Computed values

| compound | space group | method | result |
|---|---|---|---|
| triclinic TaV₂Mo₆ | P-1, triclinic | r²SCAN | worst-axis ρ0λ 9.74 ×10⁻¹⁶ Ω m² |
| tetragonal La₂CuGa₇ | P4mm, tetragonal | r²SCAN | worst-axis ρ0λ 48.4 ×10⁻¹⁶ Ω m² |
| AuAsTe | P-1 | r2SCAN+rVV10 | worst-axis ρ0λ 79.7 ×10⁻¹⁶ Ω m² |
| La5CuBi3 | P63/mcm | r2SCAN+rVV10 | worst-axis ρ0λ 51.2 ×10⁻¹⁶ Ω m²; current spin polarisation P 28 % |
| monoclinic Rh₂Cm₅O₁₂ | C2/m, monoclinic | r²SCAN | worst-axis ρ0λ 120 ×10⁻¹⁶ Ω m²; current spin polarisation P 100 % |
| tetragonal LaNi₂Sn₂ | P4/nmm, tetragonal | r²SCAN | worst-axis ρ0λ 18.7 ×10⁻¹⁶ Ω m² |
| SrNiIrB2 | I-4m2 | r²SCAN | worst-axis ρ0λ 22.0 ×10⁻¹⁶ Ω m² |
| Pd8BiSe2 | P-1 | r²SCAN | worst-axis ρ0λ 24.2 ×10⁻¹⁶ Ω m² |
| tetragonal MgHf | P4/nmm, tetragonal | r²SCAN | worst-axis ρ0λ 41.9 ×10⁻¹⁶ Ω m² |
| triclinic La₃AuGe | P-1, triclinic | r²SCAN | worst-axis ρ0λ 42.0 ×10⁻¹⁶ Ω m²; current spin polarisation P 8 % |
| tetragonal Sr₂PdAg₃Sn₄ | P-4m2, tetragonal | r²SCAN | worst-axis ρ0λ 29.8 ×10⁻¹⁶ Ω m² |
| orthorhombic Fr₂CuCrSe₄ | Fddd, orthorhombic | r2SCAN+rVV10 | worst-axis ρ0λ 223 ×10⁻¹⁶ Ω m²; current spin polarisation P 99 % |
| monoclinic BaCu₃Zn₉ | C2/m, monoclinic | r²SCAN | worst-axis ρ0λ 14.8 ×10⁻¹⁶ Ω m² |
| Sr2TlSi2 | Cmmm | r²SCAN | worst-axis ρ0λ 31.4 ×10⁻¹⁶ Ω m² |
| WMo2Ga8 | C2/m | r²SCAN | worst-axis ρ0λ 216 ×10⁻¹⁶ Ω m² |
| orthorhombic Ag₃S₂ | Fdd2, orthorhombic | r²SCAN | worst-axis ρ0λ 112 ×10⁻¹⁶ Ω m² |
| orthorhombic Y₂Ga | Pnma, orthorhombic | r²SCAN | worst-axis ρ0λ 42.2 ×10⁻¹⁶ Ω m²; current spin polarisation P 65 % |
| rhombohedral CaPdAu₂Ga₄ | R-3m, rhombohedral | r²SCAN | worst-axis ρ0λ 48.3 ×10⁻¹⁶ Ω m² |
| orthorhombic LaPd₃In₂ | Pnma, orthorhombic | r²SCAN | worst-axis ρ0λ 37.9 ×10⁻¹⁶ Ω m² |
| tetragonal SrCaRuO₄ | I4mm, tetragonal | r²SCAN | worst-axis ρ0λ 293 ×10⁻¹⁶ Ω m²; current spin polarisation P -100 % |
| orthorhombic HfTi₂ | Cmcm, orthorhombic | r²SCAN | worst-axis ρ0λ 30.2 ×10⁻¹⁶ Ω m² |
| orthorhombic FePd₅Pt₂ | Pbam, orthorhombic | r²SCAN | worst-axis ρ0λ 13.2 ×10⁻¹⁶ Ω m²; current spin polarisation P 48 % |
| HfAg2Zn3 | P6/mmm | r²SCAN | worst-axis ρ0λ 20.4 ×10⁻¹⁶ Ω m² |
| orthorhombic YNiZn | Pnma, orthorhombic | r²SCAN | worst-axis ρ0λ 37.2 ×10⁻¹⁶ Ω m² |